Calculated properties

RPBE gives GaAlNAs (P-6m2) a cell volume per atom of 17.6 Å3/atom.
RPBE predicts that HfSi3O8 (P-4m2) (at 12 GPa) has a cell volume per atom of 9.8 Å3/atom.
PET-OMat-S (machine-learned potential) gives Hf3SiO8 (P2/m) a cell volume per atom of 11.5 Å3/atom.
LAK gives tantalum monoarsenide (P-62m) a cell volume per atom of 20.5 Å3/atom.